Q: What does rev-vdW-DF2 give for cyclo[C(C)CCHC(CC)CHCH] adsorbed on Ru(0001)?
A: The q_Bader(ads) is -1.60 e, the adsorbate-induced work function change, one adsorbate per 1.02 nm² is -0.55 eV and the highest harmonic vibrational frequency of the adsorbate is 3057 1/cm.

Task: estimate the r²SCAN+rVV10 result for O3 on clean CoSi2(111) with a Si-Co-Si trilayer termination (molecular adsorption, coverage 0.91 nm⁻²) (remark: at best metastable, as a reacted form is lower in r2SCAN+rVV10).
Answer: total Bader charge summed over the adsorbate atoms, net of nuclear charge -1.61 e and Δφ upon adsorption -0.01 eV